Computed values

When a neutral Zn_{Pt} center in tetragonal Pt2CuZn [P4/mmm] (calculated in a cell of 32 atoms) is calculated with LDA, the density of states within about 0.4 eV of the Fermi level is 0.438 states/eV per atom.
We ran HISS on BaCaZnN2 [I4mm] (remark: doubtful) and found that its hole mass (harmonic mean over directions) is 0.742 m_e.
When monoclinic ordered Mg0.5Zn0.5Se0.75Te0.25(010) surface [Cm] (6.3 Å thin film) is calculated with LDA, the electron affinity is 3.85 eV.
When Sr substituting for Ca in Ca2LaAgF8 [I4/mmm] (1 in 4) is calculated with AM05 (remark: doubtful: it includes the strain energy of another functional's geometry), the substitution energy is 0.00 eV.
When the (100) surface of U2Ni2In [P4/mbm] (3.7 Å film) is calculated with LDA, the surface energy is 1.84 J/m².
When a Be_{Ga} center in β-gallium(II) selenide (1 of 16 replaced) is calculated with r2SCAN+D3(BJ), the lattice constant a is 3.753 Å, the lattice constant c is 15.72 Å, the mean distance from the doped site to its 4 nearest neighbours is 2.269 Å and the change in volume per atom is -2.080 %.
We ran MACE-MPA-0 (machine-learned potential) on SrCa5Se6 [P-62m] and found that its volume is 27.6 Å³ per atom.
When a neutral Te_{Zr} center (next to 12 Zr) in cubic Zr7Te [Fm-3m] (32-atom supercell, Zr-rich conditions) is calculated with HSE (remark: doubtful: it includes the strain energy of another functional's geometry), the formation energy is -0.26 eV.